BEEF-vdW against the same structure predicts that TiBeSi (P6_3/mmc) (compare: structure) has a BEEF-vdW energy relative to the lower-energy structure reported in its trial of 35 meV per atom.